4H-silicon carbide, Be–Sc defect pair (Be(Si)–Sc(Si)), 4H polytype, charge 0, spin 1/2, on the quasi-cubic site of Si and the quasi-cubic site of Si, about C1 symmetry, nucleus: Si with 3 C at 1.81 to 1.83 Å, 2.93 Å from the atom with the most spin
functional: hybrid DFT (HSE06)
net spin within the atom's Voronoi cell: 0.048 electrons
s-orbital spin population in the atom's PAW sphere: 0.001 electrons
p-orbital spin population in the atom's PAW sphere: 0.014 electrons
d contribution to the site's PAW-sphere spin magnetisation: 0.003 electrons